Simulation summary

AgYSrSe3 (space group C2/m), neutral antisite Se on the Ag sublattice (Se_Ag), 36-atom cell by HSE06 (remark: doubtful: a hybrid seldom loses a moment, so this one has probably kept a false state from its start) → calculated largest eigenvalue gap in the neighborhood of the Fermi level 1.365 eV, calculated occupied-unoccupied gap 0.000 eV, net spin magnetization integrated over the cell 0.000 μB, maximum site-projected spin moment 0.000 μB